First-principles data

At the r2SCAN meta-GGA level, mode I cleavage on (100) in molybdenum hemicarbide [Pbcn, orthorhombic] (ζ-Fe2N structure, a < c < b, split atomic plane distributed over both halves, C outermost on each face) (remark: this cut was chosen for its relaxed work, and a flat one may break fewer bonds) shows a rigid decohesion energy at an opening of 1.4 Å of 5.338 J m⁻², a rigid decohesion energy at an opening of 1.9 Å of 6.345 J m⁻², a rigid decohesion energy at an opening of 2.6 Å of 6.872 J m⁻², a rigid decohesion energy at an opening of 3.6 Å of 7.069 J m⁻² and an ideal work of separation (rigid, fully separated) of 7.124 J m⁻².
At the r2SCAN meta-GGA level, mode I cleavage on (100) in boron monophosphide [F-43m, cubic] (split across an interplanar gap of 1.13 Å, exposing phosphorus on one face and boron on the opposite face) shows a rigid decohesion energy at an opening of 0.15 Å of 0.243 J m⁻², a rigid decohesion energy at an opening of 0.3 Å of 0.885 J m⁻², a rigid decohesion energy at an opening of 0.45 Å of 1.800 J m⁻², a rigid decohesion energy at an opening of 0.6 Å of 2.867 J m⁻², a rigid decohesion energy at an opening of 0.8 Å of 4.170 J m⁻² and a rigid decohesion energy at an opening of 1.05 Å of 5.443 J m⁻².
According to r2SCAN meta-GGA, cleavage along a (100) plane doped with B at N sites in titanium(III) nitride [Fm-3m, cubic] (1 B per 4 primitive 2D cells (2.79 nm⁻²), neutral cell, cleavage plane between layers 2.12 Å apart, both faces expose Ti and N) has a rigid decohesion energy at an opening of 0.25 Å of 0.460 J m⁻², a rigid decohesion energy at an opening of 0.39 Å of 0.888 J m⁻², a rigid decohesion energy at an opening of 0.45 Å of 1.077 J m⁻², a rigid decohesion energy at an opening of 0.65 Å of 1.672 J m⁻², a rigid decohesion energy at an opening of 0.9 Å of 2.280 J m⁻² and a rigid decohesion energy at an opening of 1.4 Å of 2.997 J m⁻².
According to GGA-PBEsol, cleavage along a (0001) plane doped with Au at Co sites in cobalt metal [P63/mmc, hexagonal] (4.78 Au atoms/nm² (1 per 4 primitive surface cells), charge-neutral supercell, cleaved between atomic layers 1.98 Å apart) has a rigid decohesion energy at an opening of 2.2 Å of 4.134 J m⁻² and an ideal work of separation (rigid, fully separated) of 4.412 J m⁻².